DFT results

According to r2SCAN on HSE06 geometries, iron at the titanium position in anatase (TiO<sub>2</sub>) (charge 0, spin 2, about D2d symmetry, nucleus: Ti with 6 O at 1.88 to 2.01 Å, 3.04 Å from the atom with the most spin, mean of 4 alike) has a spin-up minus spin-down electron count in the atom's Voronoi cell of 0.008 electrons.

According to PBE0-D3(BJ)//ωB97X-D3(BJ), the gas-phase dissociative electron attachment e⁻ + ZnMe(nPr) → ZnMe⁻ + nPr (remark: not checked against measurements) has a thermochemical onset at 0 K of 2.02 eV.

According to r2SCAN+rVV10, one Xe atom in low-density a-SiO<sub>2</sub> (static structure, most stable location in one simulation box, center-to-nearest-atom distance in undisturbed glass: 3.6 Å, shortest contact: Xe···O 3.62 Å) (remark: the glass is a bond-switching model) has a Bader charge on Xe of 0.02 e, a largest shift in position of a host atom of 0.02 Å and a distortion energy of the glass matrix of 0.00 eV.

According to r2SCAN+rVV10, rutile TiO<sub>2</sub> with 1 Ti replaced by Y and 1 interstitial lithium in a supercell of 8 formula units (lowest in energy of the arrangements tried, cell shape and volume relaxed, space group P1) (remark: not checked against measurements) has an ECoN(Y) of 6, a maximum deviation of yttrium from its ideal crystallographic position of 0.03 Å, a maximum deviation of oxygen from its ideal crystallographic position of 0.33 Å, an average Li–ligand bond length of 1.940 Å, a minimum bond length around Li of 1.840 Å and an ECoN(Li) of 4.7.

According to CCSD(T)//ωB97X-D3(BJ), gaseous SbH2(NH2) (name: amidodihydridoantimony) (remark: not checked against measurements) has a vertical ionisation energy (VIE) of 9.69 eV and an IE_ad of 8.59 eV.

According to r2SCAN ΔSCF, a nitrogen–sulfur defect pair (N<sub>Si</sub>–S<sub>Si</sub>) in diamond cubic Si (Fd-3m, cubic) (charge +1, atom: Si with 1 S at 2.31 Å and 3 Si at 2.33 to 2.37 Å, 2.3 Å from the defect) (remark: such values missed their lab check; one k-point can split like atoms by about 0.3 eV; the frozen core may make Si's shifts 10 to 20% too large) has a Si 2p XPS chemical shift relative to the defect-free host of 1.15 eV, an initial-state term of ΔE<sub>B</sub>(Si 2p) (defective minus perfect crystal) of 1.13 eV and a final-state term of the Si 2p CLS (referenced to the defect-free bulk) of 0.02 eV.

According to r2SCAN, a Ga atom (bonded to 4 O; 2.59 Å from the defect) at an O vacancy (charge +2; the missing O was bonded to 1 Ga and 2 Zn; nearest metals Zn at 2.0 Å, Zn at 2.0 Å, Ga at 2.6 Å, Ga at 2.9 Å and In at 3.7 Å) in InGaZnO<sub>4</sub> (amorphous) (remark: such values missed their lab check; a learned potential made the glass; includes a lasting rearrangement of the glass) has a ⁷¹Ga quadrupolar coupling constant C_Q of 12.4 MHz and a quadrupolar asymmetry parameter η<sub>Q</sub> of 0.34.

At the ωB97M-V//ωB97X-D3(BJ) level, the gas-phase dissociation MoOCl2⁺ → MoOCl⁺ + Cl (remark: not checked against measurements) shows a D(0 K) of 3.33 eV.

According to HSE06, a tungsten–vacancy defect pair (W<sub>Hf</sub>–V<sub>Zr</sub>) in hafnium zirconium oxide HfZrO<sub>4</sub> (Pc, monoclinic) (chemically ordered alloy, most stable configuration at every charge state) (remark: not checked against measurements) has a relaxation volume ΔV<sub>rel</sub> of the -3 charge state, Fermi energy at the valence band edge of 5.9 Å3 and a trace of the relaxation volume tensor for q = -3, E<sub>F</sub> at the CBM of 0.6 Å3.

At the harmonic transition-state theory on r2SCAN+rVV10//rev-vdW-DF2 level, the reaction BH2OC(CF3)(CHC(CF3)(O))* → hfac* + BH2* on Rh(111) (hfac: hexafluoroacetylacetonate) (remark: the same calculation in rev-vdW-DF2 missed its lab check on barriers; a bond is so stretched that an adsorbate may be little more than its pieces; the barrier may be far too high, as the path may not begin at the reactant's lowest pose; the slab's lower magnetic state isn't used) shows a log10(k<sub>f</sub>/s⁻¹) at 200 °C of 5.2, a log10(k<sub>f</sub>/s⁻¹) at 300 °C of 6.6 and a log10(k<sub>f</sub>/s⁻¹) at 400 °C of 7.5.

According to HSE06 on r2SCAN geometries, monoclinic β-Ga<sub>2</sub>O<sub>3</sub> (C2/m) with 8.33% of the Ga atoms replaced by Ge (3.2×10²¹ cm⁻³) (r2SCAN cell dimensions of the dopant-free crystal, periodic neutral dopants on 4-coordinate sites with O ligands, local point group m, spin-orbit effects excluded) (remark: not checked against measurements; another form is close in energy, and other methods may prefer it) has an electron–dopant scattering potential (rms matrix element × cell volume) for states 0.87 Å⁻¹ apart and 1.74 eV from the band edge of 130 eV Å³.

At the r2SCAN+rVV10 level, the reaction Mo(NMe2)4 → C8H23MoN4* + H* (by C-H scission; Mo(NMe2)4 = tetrakis(dimethylamido)molybdenum) at a full inhibitor layer of butanethiol (bound by BuSH → C4H9* + S* + ½ H2; 2.7 per nm²), less one molecule per cell, on bare W(110) (1.48 nm² cell) (remark: an unconfirmed saddle) shows a length of the reacting C–H bond in the transition-state structure of 1.52 Å, a length of the reacting H–W bond in the transition-state structure of 1.83 Å and a length of the reacting C–W bond in the transition-state structure of 2.53 Å.

At the optB88-vdW//rev-vdW-DF2 level, the reaction Ru(cymene)(chd)* → Ru(cyclo[C(CH(CH2)(CH3))CHCHC(CH3)CHCH])(chd)* + H* on Ru(10-15) (chd: 1,3-cyclohexadiene, cymene: p-cymene) (remark: the same calculation in rev-vdW-DF2 missed its lab check) shows an energy barrier for the surface reaction from the adsorbed initial state of 0.80 eV and a transition-state energy referenced to the vapour-phase reactant of -4.71 eV.

At the transition-state theory on r2SCAN+rVV10 level, the reaction [C4H10O3P]* + Ru(tmm)(CO)3 → [C4H10O3P]Ru(tmm)(CO)2* + CO (Ru(tmm)(CO)3 = tricarbonyl(trimethylenemethane)ruthenium) at a full inhibitor layer of butylphosphonic acid (bound by BuPO3H2 + OH* → PC4H10O3* + H2O; 5.4 per nm²), less one molecule per cell, on amorphous Al<sub>2</sub>O<sub>3</sub> with 7.2×10¹⁴ OH/cm² (in-plane cell area 1.11 nm², pressure of the gas 10 Pa) (remark: not checked against measurements; one patch of a glass that a learned potential made; the reference layer relaxed to a lower form; the slab has a lower form; with estimated vibrations) shows a 250 °C desorption rate constant of the gaseous product, as log10(k/s⁻¹) of 12.0 and a log10 of the reactive uptake coefficient at 250 °C of -16.8.

According to binary-encounter-Bethe (BEB) theory on Hartree-Fock orbitals with an ωB97M-V threshold, gaseous MoCl2(NH2) (name: amidodichloromolybdenum) (remark: not checked against measurements; Hartree-Fock's electronic state may differ from DFT's) has a peak total electron-impact ionisation cross-section of 13.1 Å² and an electron impact energy at maximum σ<sub>ion</sub> of 74 eV.

According to r2SCAN-D4//ωB97X-D3(BJ), NO⁺ formation from gas-phase NOI (e⁻ + NOI → NO⁺ + I + 2e⁻) (remark: not checked against measurements) has a thermochemical onset at 0 K of 10.59 eV.